Simulation summary

At the DFT-HSE06 level, Cs2SbSnH [P-1] shows a calculated max. energy gap near E$_F$ of 0.887 eV and a calculated occupied-unoccupied gap of 0.887 eV.
According to HSE12, Ga$_6$PAs$_5$ [C2] has a calculated bandgap of 1.8 eV.
At the DFT-HSE06 level, a (0 0 1) slab of Ta-Nb-Pd compound Ta$_5$Nb$_6$Pd [Immm] (13.7 Å film) shows a DOS within ~0.2 eV of E$_F$ of 0.816 states/eV per atom.
According to SG4, the (110) surface of HfZr4C5 [I4/mmm] (7.0 Å film) has a DOS within ~0.2 eV of E$_F$ of 0.185 states/eV per atom.